Calculated properties

We ran DD-r²SCANH on orthorhombic Ca2 Ga2 O5 (#46) and found that its calculated largest gap near E_F is 5.370 eV and its calculated energy separation between the highest filled and lowest empty states is 5.370 eV.
We ran DFT-r2SCAN on a Mg-for-Cu substitution in tetragonal Cu1 H2 K1 (#122) (1 in 8) (remark: doubtful: the moment doesn't fit the electron count, so bands are partly filled on this k-mesh) and found that its total spin moment per cell is 0.704 μ_B and its largest atomic spin magnetic moment is 0.026 μ_B.
We ran vdW-DF-cx on tetragonal Si2 Ti3 (#127) and found that its average DOS within approximately ±0.4 eV of the Fermi level is 0.810 states/eV per atom.
We ran r²SCAN+SOC on the (100) face of tetragonal Pt1 S4 Y5 (#139) (7.8 Å film) and found that its work function Φ is 2.96 eV.
We ran PET-OMat-S (machine-learned potential) on tetragonal Ni5 Ru4 V4 (#87) (remark: without LO-TO splitting) and found that its ω_max(Γ) is 269 1/cm.
We ran DFT-HSE06 on a S-for-Cl substitution in orthorhombic Cl1 H3 K4 (#65) (1 in 8) (remark: doubtful) and found that its largest atomic spin magnetic moment is 0.813 μ_B.
When the (110) face of monoclinic Cd1 Cl1 O2 Sb1 (#11) (9.9 Å film) is calculated with DFT-PBEsol, the E_surf is 0.40 J/m².
When a neutral Pd-on-As antisite (4-fold site) in Sr2Pd4PAs3 (P-4m2) (40-atom cell) is calculated with DFT-PBEsol, the average DOS within approximately ±0.4 eV of the Fermi level is 0.529 states/eV per atom.
When Ag substituting for Zn in SrZn2P2 (I4/mmm) (1 in 10) is calculated with DFT-r2SCAN, the unit cell dimension a is 3.970 Å, the c is 12.72 Å, the avg. dopant–NN distance (8 neighbors) is 2.684 Å and the volume change per atom is 0.214 %.
We ran DFT-r2SCAN on the (100) surface of Li2InSbSe4 (I-4m2) (13.9 Å film) and found that its calculated E_gap is 0.00 eV.
When the (100) face of tetragonal Al4 Ga1 N5 (#82) (13.9 Å film) is calculated with DFT (LDA) (remark: doubtful: it includes the strain energy of another functional's geometry), the E_surf is 4.36 J/m².
We ran r²SCAN-L on tetragonal Au1 Ni1 Pd2 (#123) (remark: doubtful: the average over energy may be far from the value at the Fermi level itself, and can even change the other way) and found that its spin polarisation of the electronic states near the Fermi level is -55.31 %.
When a Ga-for-Pt substitution in rhombohedral Co1 O6 Pt1 Sr3 (#167) (1 in 4) is calculated with DFT-r2SCAN (remark: doubtful: the run may have ended in a false, metastable or unconverged electronic or spin state), the ΔE_sub is -3.49 eV.
When the (010) face of orthorhombic Al3 Ga1 In1 Sb5 (#44) (6.6 Å film) is calculated with DFT-HSE06, the IP is 5.08 eV.
We ran DFT (LDA) on a neutral vacancy on the Sn sublattice in tetragonal Sn1 Ti2 Zn1 (#123) (32-atom cell) and found that its average DOS within approximately ±0.4 eV of the Fermi level is 0.950 states/eV per atom.
When the (100) face of tetragonal Al1 B2 N2 P1 (#119) (7.4 Å film) is calculated with DFT-r2SCAN, the IP is 4.42 eV.
When monoclinic Bi2 Ir1 O6 (#7) is calculated with optB86b-vdW (remark: doubtful: it includes the strain energy of another functional's geometry), the formation energy from the elements is -1.16 eV atom⁻¹.
We ran PET-OMAD-S+D3(BJ) (machine-learned potential) on orthorhombic Se3 Te1 Zr2 (#31) and found that its bulk elastic modulus is 40 GPa.
We ran DFT-r2SCAN on orthorhombic Ga1 Mg1 (#63) and found that its unit cell dimension a is 3.992 Å, its b is 9.666 Å and its c is 4.077 Å.
When a Cd-for-Ga substitution (site 1 of 2) in trigonal Ga1 Mg2 (#159) (1 in 18) is calculated with PET-OMat-S (machine-learned potential) (remark: doubtful), the ΔE_sub is 0.19 eV.
When triclinic Cd2 S1 Se1 (#2) is calculated with DFT-r2SCAN, the unit cell dimension a is 3.937 Å, the b is 7.883 Å and the c is 8.811 Å.
We ran DFT-r2SCAN on La2Zn2In (P4/mbm) and found that its formation energy from the elements is -0.48 eV atom⁻¹.
When the (110) surface of Hf2ZrIrN (Cmcm) (12.4 Å film) is calculated with r²SCAN+rVV10+SOC (remark: doubtful: it includes the strain energy of another functional's geometry), the E_surf is 2.52 J/m².
When tetragonal Cu1 Pt4 (#87) is calculated with MEAM (force field), the single-crystal elastic constant C44 is 71.77 GPa, the isotropic Poisson ratio (VRH) is 0.396, the polycrystalline longitudinal sound velocity is 4.085 km/s, the transverse wave speed c_T in a polycrystalline solid is 1.693 km/s and the Debye temperature from elastic wave velocities is 233.6 K.